{"compound": "(100) YGe surface", "space_group": "Pnma, #62", "system": "t_film = 11.8 Å", "method": "r2SCAN", "γ_surf [J m⁻²]": 1.64}
{"compound": "(001) VRh2 surface", "space_group": "Pnma, #62", "system": "t_film = 15.3 Å", "method": "PET-OMat-S (machine-learned potential)", "γ_surf [J m⁻²]": 2.23}
{"compound": "Sc2C (discandium carbide)", "space_group": "P-3m1, #164", "system": "(11-20)-oriented surface, t_film = 8.2 Å", "method": "HSE06", "remark": "doubtful: it includes the strain energy of another functional's geometry", "γ_surf [J m⁻²]": 1.71}
{"compound": "ZrNb3CN3", "space_group": "P3m1", "system": "(11-20) surface, 4.6 Å film", "method": "r²SCAN+SOC", "remark": "doubtful: it includes the strain energy of another functional's geometry", "γ_surf [J m⁻²]": 2.75}
{"compound": "(001) KNaZnO2 surface", "space_group": "C2/c, #15", "system": "t_film = 4.4 Å", "method": "PBEsol", "γ_surf [J m⁻²]": 0.45}
{"compound": "(110) Hf5Rh4Cu surface", "space_group": "P4/mmm, #123", "system": "t_film = 4.6 Å", "method": "HSE06", "remark": "doubtful: it includes the strain energy of another functional's geometry", "γ_surf [J m⁻²]": 1.57}
{"compound": "(110) Y6AsN2S2 surface", "space_group": "C2/m, #12", "system": "t_film = 15.9 Å", "method": "LDA", "remark": "doubtful: it includes the strain energy of another functional's geometry", "γ_surf [J m⁻²]": 1.28}
{"compound": "(110) Ra2CaWO6 surface", "space_group": "Fm-3m, #225", "system": "t_film = 9.0 Å", "method": "PBEsol", "remark": "doubtful: the cell isn't fully relaxed", "γ_surf [J m⁻²]": 1.02}
{"compound": "(101) W2Mo5 surface", "space_group": "I4/mmm, #139", "system": "t_film = 9.3 Å", "method": "vdW-DF3-opt1", "remark": "doubtful: it includes the strain energy of another functional's geometry", "γ_surf [J m⁻²]": 3.73}
{"compound": "(11-20) RbNaHg2Br6 surface", "space_group": "R-3, #148", "system": "t_film = 7.1 Å", "method": "vdW-DF2", "remark": "doubtful: it includes the strain energy of another functional's geometry", "γ_surf [J m⁻²]": 0.10}
{"compound": "(11-20) MgZnS2 surface", "space_group": "P3m1, #156", "system": "t_film = 9.7 Å", "method": "PBEsol+D3", "remark": "doubtful: it includes the strain energy of another functional's geometry", "γ_surf [J m⁻²]": 0.68}
{"compound": "BaYCo4P4", "space_group": "P4/mmm", "system": "(101) surface, 7.0 Å film", "method": "r2SCAN", "γ_surf [J m⁻²]": 1.21}
{"compound": "(10-10) TiCrAs surface", "space_group": "P-62m, #189", "system": "t_film = 22.7 Å", "method": "CHGNet 0.3.0 (machine-learned potential)", "γ_surf [J m⁻²]": 1.05}
{"compound": "La4Zn2In", "space_group": "R-3m", "system": "(10-11) surface, 8.9 Å film", "method": "PBEsol", "γ_surf [J m⁻²]": 0.91}
{"compound": "Sr5Ca", "space_group": "P4/mmm", "system": "(101) surface, 13.2 Å film", "method": "vdW-DF2", "remark": "doubtful: it includes the strain energy of another functional's geometry", "γ_surf [J m⁻²]": 0.36}
{"compound": "LaNiCu2", "space_group": "R3m", "system": "(11-20) surface, 8.2 Å film", "method": "LDA", "remark": "doubtful: it includes the strain energy of another functional's geometry", "γ_surf [J m⁻²]": 1.56}
{"compound": "(100) CsGaH4 surface", "space_group": "Pnma, #62", "system": "t_film = 9.9 Å", "method": "HSE06", "remark": "doubtful: the cells may differ in a second way, such as a distortion that only some of them made, so their differences needn't come from the stated change", "γ_surf [J m⁻²]": 0.11}
{"compound": "(100) Ta6Ru5Rh surface", "space_group": "C2/m, #12", "system": "t_film = 12.5 Å", "method": "r2SCAN", "γ_surf [J m⁻²]": 3.04}
{"compound": "BaSr2O3", "space_group": "Immm", "system": "(100) surface, 9.2 Å film", "method": "MACE-MPA-0+D3(BJ) (machine-learned potential)", "γ_surf [J m⁻²]": 1.24}
{"compound": "(010) SrBiO2Br surface", "space_group": "P2_1/m, #11", "system": "t_film = 10.6 Å", "method": "PBEsol", "γ_surf [J m⁻²]": 0.51}
{"compound": "(001) PtNi2 surface", "space_group": "Cmcm, #63", "system": "t_film = 9.2 Å", "method": "r²SCAN+rVV10", "remark": "doubtful: it includes the strain energy of another functional's geometry", "γ_surf [J m⁻²]": 2.70}
{"compound": "(100) HgP2 surface", "space_group": "Pna2_1, #33", "system": "t_film = 19.6 Å", "method": "LDA", "remark": "doubtful: it includes the strain energy of another functional's geometry", "γ_surf [J m⁻²]": 0.47}
{"compound": "Y5Sn3", "space_group": "I4/mcm", "system": "(101) surface, 8.1 Å film", "method": "PET-MAD-S 1.6 (machine-learned potential)", "γ_surf [J m⁻²]": 1.01}
{"compound": "(010) W2Mo surface", "space_group": "Cmcm, #63", "system": "t_film = 13.3 Å", "method": "EAM (force field)", "γ_surf [J m⁻²]": 2.31}